Ag2 Br6 Tc1 [R3̄], 2D slab, 1-layer slab / r2SCAN+rVV10 / formation energy per atom -0.5 eV per atom
Ba1 Cd1 Pb1 Sr1 Te4 [P1̄] / r2SCAN (remark: doubtful) / effective mass of electrons 0.20 m_0
Ge4 S1 Se3 Sn4 Te4 [Pm] / PBEsol / energy of mixing ΔE_mix (reference states: GeSnSTe and GeSnSeTe, both in space group R3m) 1.782 meV per atom
HfNb2P [Cmcm] / PET-OMat-S (machine-learned potential) (remark: without LO-TO splitting) / maximum zone-center phonon frequency (no LO-TO splitting) 385 cm-1
C3 O1 Sc8 Se4 [R3̄m], neutral H at an interstitial site, vs. pure elements, 32 atoms/cell / mBEEF (remark: doubtful: it includes the strain energy of another functional's geometry) / defect formation enthalpy ΔHf 0.6 eV
ZrCu2Ga [Fm-3m], Hg substituting for Ga, 1 in 8 / r2SCAN / lattice constant a 6.201 Å / doped-site bond distance d_avg, averaged over the 8 nearest neighbours 2.737 Å / volumetric strain based on volume per atom 1.001 %
VPO5 [P4/nmm], sheet, 1 layer / HSE06+D3 / effective mass of electrons 1.97 m_0
Au2 Bi2 In1 Sb1 [R3m] / r2SCAN / formation energy per atom 0.0 eV per atom
P1 S2 Zr2 [R3̄m] / LDA / softest optical mode frequency at q = 0 (negative if unstable) 106.4 cm-1
Ca4 N1 Pd2(100) surface [I4/mmm], film 7.0 angstroms in thickness / HSE06 (remark: doubtful: it includes the strain energy of another functional's geometry) / surface formation energy 0.6 J m-2
Ca2MnO4, (010) film, about 14 Å thick (on the ordered crystal's own axes), with Pb for the outermost Ca / PBEsol / EA 3.7 eV
O3 Pb2 [R3̄], Ge substitutional on Pb (6-fold site), 1 out of 16 / DD-RSH-CAM+SOC / calculated largest gap near EF 2.525 eV / calculated HOMO-LUMO energy gap ΔEHL 2.525 eV
Ge2 Ru1 Sc6 [P6̄2m] / PET-MAD-S 1.6 (machine-learned potential) / softest optical mode frequency at q = 0 (negative if unstable) 84.78 cm-1
Fe1 Pd4 Pt4(110) surface [I4/mmm], film 11.6 angstroms in thickness / MS1 (remark: doubtful: it includes the strain energy of another functional's geometry) / surface formation energy 1.8 J m-2
Al5 As1 P4 [Cm], neutral As antisite on the P site (site 1 of 4), vs. pure elements, 50 atoms/cell / r2SCAN / defect formation enthalpy ΔHf 0.3 eV
As2 Sb4 Se1 Te3 [Cm] / rev-vdW-DF2 / electronic density of states near the Fermi level (within about 0.4 eV) 0.271 states/eV per atom / energy of mixing ΔE_mix (reference states: Sb₂AsTe₂ and Sb₂AsSe₂, both in space group C2/m) 6.672 meV per atom